Calculated properties

Compound	Symmetry	Functional	Result
In₄Mg₄Sr₅	I4/m	DFT-r2SCAN	net magnetic moment μ 0.0 Bohr magnetons per atom
ordered NiSb₁.₅As₀.₅	Pm	DFT-r2SCAN	electron occupation of the 3d subshell per nickel atom 8.8; DOS-weighted average of E − EF over occupied Ni 3d states -2.57 eV; electron occupation of the 5s subshell per antimony atom 1.7; DOS-weighted average of E − EF over occupied Sb 5s states -9.54 eV; electron occupation of the 5p subshell per antimony atom 3.3; DOS-weighted average of E − EF over occupied Sb 5p states -3.51 eV